Computed values

Q: What does rev-vdW-DF2 give for an ordered monolayer of the alcohol C12H26O (R-OH → RO* + ½ H2, R = dodecyl) on bare Co(0001) (5.44 molecules per nm², 2 per cell) (remark: not checked against measurements; uncertain by about 0.2 μB)?
A: The change in spin moment of the ferromagnetic slab upon adsorption is 0.1 μB per molecule.

Task: estimate the rev-vdW-DF2 result for an ordered monolayer of the thiol C11H25NS (R-SH → RS* + ½ H2, R = 11-aminoundecyl) on bare Ni(111) surface (3.85 molecules per nm², 1 per cell) (remark: not checked against measurements; uncertain by about 0.2 μB).
Answer: change in spin moment of the ferromagnetic slab upon adsorption -0.3 μB per molecule